DFT results

HSbS2 (space group P-1), neutral Sb vacancy, 32-atom cell / r2SCAN+D3(BJ) (remark: doubtful: the result may have an error that comes from the set-up or the analysis) / average outward movement of the atoms coordinating the defect site 0.934 Å
Au5Y4La(1 1 0) slab (space group P4/mmm), 10.0 Å thick / PBEsol (remark: doubtful) / N(E) within ~0.2 eV of E_F 0.897 states/eV per atom
Ru3Cu2O8 (space group C2/m) / r2SCAN+rVV10 / N(E) within ~0.4 eV of E_F 0.470 states/eV per atom / spin polarisation in the vicinity of the Fermi level -34.87 % / largest atomic spin magnetic moment 1.136 μ_B
CdPb3S4(1 0 0) slab (space group Imm2), 4.1 Å thick / HSE06 / EA 2.58 eV
Ti2VCN2 (space group I4/mmm), (001) surface, 12.7 Å film / HSE06 (remark: doubtful: it includes the strain energy of another functional's geometry) / surface energy 1.01 J/m2
AlBa2SiP (space group P-1), neutral phosphorus-site vacancy, calculated in a cell of 30 atoms / HSE06 / computed maximum bandgap in the neighbourhood of the Fermi energy 0.443 eV / computed HOMO-LUMO energy gap ΔE_HL 0.000 eV
pyrochlore lutetium stannate, calcium at the lutetium position, substitution level 1/8 / HSE06 (remark: doubtful: the moment doesn't fit the electron count, so bands are partly filled on this k-mesh) / computed maximum bandgap in the neighbourhood of the Fermi energy 4.281 eV / computed HOMO-LUMO energy gap ΔE_HL 0.000 eV / net magnetic moment of the simulation cell (spin only) 0.752 μ_B / largest atomic spin magnetic moment 0.081 μ_B
Pd3Co3Fe(1 0 0) slab (space group Imm2), 6.6 Å thick / LDA / total magnetic moment per atom 1.34 Bohr magnetons per atom
MnNbAs(10-10) slab (space group P-62m), 5.6 Å thick / HSE06 (remark: not the ground state) / N(E) within ~0.2 eV of E_F 0.319 states/eV per atom / spin polarisation in the vicinity of the Fermi level 4.62 % / largest atomic spin magnetic moment 3.975 μ_B
Sc2NO(0 1 0) slab (space group C2/c), 12.5 Å thick / r2SCAN / surface energy 2.53 J/m2
NbTiZr2N4 (space group P-6m2), neutral nitrogen-site vacancy (7-fold site), calculated in a cell of 72 atoms / N12 / N(E) within ~0.4 eV of E_F 0.379 states/eV per atom
molybdenum diphosphide (MoP2) (space group Cmc21), palladium at the molybdenum position, substitution level 1/12 / HSE06 / substitution energy 2.41 eV